tetragonal YFe2Ge2 (I4/mmm, no. 139), As at the Ge position, 10% As
functional: HISS
remark: doubtful: the cells may be in different spin or electronic states, so their differences needn't come from the stated change
near-Fermi-level density of states (DOS, window half-width ≈ 0.4 eV): 0.216 states/eV per atom
spin polarisation of the electronic states near the Fermi level: 23.81 %
total magnetization of the cell: 16.82 Bohr magnetons
maximum spin magnetic moment on a single atom: 2.533 Bohr magnetons

tetragonal Co2HfSi2 (I4/mmm, no. 139), In at the Hf position, 11.1% In
functional: DFT-r2SCAN
near-Fermi-level density of states (DOS, window half-width ≈ 0.4 eV): 0.495 states/eV per atom